Formula; System; Functional; Remark; Result
a-GaZnO (Ga:Zn = 5:1); metal atom (of those within 4 Å) whose 1s level changes most at an O vacancy (charge +2); LAK on r2SCAN geometries; "such values missed their lab check; a learned potential made the glass; some sites include a lasting rearrangement of the glass"; "site-averaged magnitude of the ⁷¹Ga NMR quadrupolar coupling C_Q (7 such Ga sites) 32.2 MHz; lower end of the range of unsigned ⁷¹Ga quadrupole couplings C_Q at 7 such gallium sites 20.9 MHz; largest magnitude of the ⁷¹Ga quadrupole coupling constant C_Q over 7 sites where the metal is Ga 59.4 MHz; standard deviation (1σ) of the magnitude of the ⁷¹Ga quadrupolar coupling constant C_Q over 7 sites where that atom is Ga 13.8 MHz"
a-InGaO (In:Ga = 1:1); nearest metal to an H on metal at interstitial H (charge -1); r²SCAN; "such values missed their lab check; a learned potential made the glass; some sites include a lasting rearrangement of the glass; most sites probably have a lower form"; "site-averaged magnitude of the ⁷¹Ga NMR quadrupolar coupling C_Q (10 such Ga sites) 18.6 MHz; lower end of the range of unsigned ⁷¹Ga quadrupole couplings C_Q at 10 such gallium sites 10.3 MHz; largest magnitude of the ⁷¹Ga quadrupole coupling constant C_Q over 10 sites where the metal is Ga 24.8 MHz; standard deviation (1σ) of the magnitude of the ⁷¹Ga quadrupolar coupling constant C_Q over 10 sites where that atom is Ga 4.7 MHz; size of the quadrupole coupling C_Q of ⁷¹Ga (mean over the 4 sites where it's bonded to 3 O and 1 H) 18.4 MHz; size of the quadrupole coupling C_Q of ⁷¹Ga (mean over the 5 sites where it's bonded to 4 O and 1 H) 18.9 MHz"
a-InGaZnO (In:Ga:Zn = 1:3:6); nearest metal to an H on metal at an O vacancy holding two H (charge 0); LAK on r2SCAN geometries; "such values missed their lab check; a learned potential made the glass; some sites include a lasting rearrangement of the glass"; "site-averaged magnitude of the ⁷¹Ga NMR quadrupolar coupling C_Q (4 such Ga sites) 22.9 MHz; lower end of the range of unsigned ⁷¹Ga quadrupole couplings C_Q at 4 such gallium sites 14.5 MHz; largest magnitude of the ⁷¹Ga quadrupole coupling constant C_Q over 4 sites where the metal is Ga 30.8 MHz; standard deviation (1σ) of the magnitude of the ⁷¹Ga quadrupolar coupling constant C_Q over 4 sites where that atom is Ga 8.3 MHz"
a-InGaZnO (In:Ga:Zn = 2:3:1); "metal with a share of the trapped electrons at an O vacancy holding one H (charge -1; with two electrons trapped on metals)"; r²SCAN; "such values missed their lab check; a learned potential made the glass; most sites may ionize in a larger cell; most sites are probably less stable than at charge +1"; "site-averaged magnitude of the ⁷¹Ga NMR quadrupolar coupling C_Q (5 such Ga sites) 22.3 MHz; lower end of the range of unsigned ⁷¹Ga quadrupole couplings C_Q at 5 such gallium sites 16.2 MHz; largest magnitude of the ⁷¹Ga quadrupole coupling constant C_Q over 5 sites where the metal is Ga 28.0 MHz; standard deviation (1σ) of the magnitude of the ⁷¹Ga quadrupolar coupling constant C_Q over 5 sites where that atom is Ga 5.1 MHz"